At the DFT (PBEsol) level, a Cu substitutional on Ni (Cu_Ni) in Ni₂PdPtSi₂ [#99] (1 in 8) shows a substitution energy E_sub of 1.15 eV.

At the r2SCAN meta-GGA level, a Pt substitutional on Cu (Pt_Cu) in AlCuMo₃Nb₃ [#146] (1 in 4) shows a substitution energy E_sub of -1.94 eV.

At the SevenNet-l3i5+D3(BJ) (machine-learned potential) level, a F substitutional on O (F_O) (3-fold site) in K₂Li₂O₄Rh [#12] (1 in 16) shows a substitution energy E_sub of -1.71 eV.

At the DFT-LDA level, an O substitutional on P (O_P) in As₃La₈NP₃ [#166] (1 in 6) (remark: doubtful: it includes the strain energy of another functional's geometry) shows a substitution energy E_sub of -2.16 eV.

According to r2SCAN meta-GGA, H substituting for O (site 3 of 4) in CaAl2O4 [P21/m] (1 in 16) has a substitution energy E_sub of 7.66 eV.

According to HSE06 hybrid DFT, a Pb substitutional on Sc (Pb_Sc) in GaO₆Sc₃ [#148] (1 in 12) has a substitution energy E_sub of 8.59 eV.

According to r2SCAN meta-GGA, a Ta substitutional on Hf (Ta_Hf) in Ba₃Hf₂O₉Zr [#164] (1 in 6) has a substitution energy E_sub of 2.80 eV.

According to PET-OMat-S (machine-learned potential), an In substitutional on Mg (In_Mg) in chalcopyrite magnesium silicon phosphide (1 in 10) has a substitution energy E_sub of 1.09 eV.

At the MACE-MPA-0 (machine-learned potential) level, Sb substituting for Te (site 3 of 3) in Hf4S4SeTe3 [P1] (1 in 6) (remark: doubtful: it includes the strain energy of another functional's geometry) shows a substitution energy E_sub of 1.38 eV.

At the HSE06 hybrid DFT level, Hg substituting for Cu in Cu2SnTe3 [Imm2] (1 in 10) (remark: doubtful: it includes the strain energy of another functional's geometry) shows a substitution energy E_sub of 0.58 eV.

According to optB88-vdW, a Hf substitutional on Ta (Hf_Ta) in C₃Ta₂V₂ [#2] (1 in 10) (remark: doubtful: it includes the strain energy of another functional's geometry) has a substitution energy E_sub of -0.69 eV.

According to TM, a Mn substitutional on Ta (Mn_Ta) (site 2 of 3) in RhTa₅ [#123] (1 in 20) (remark: doubtful: it includes the strain energy of another functional's geometry) has a substitution energy E_sub of 0.64 eV.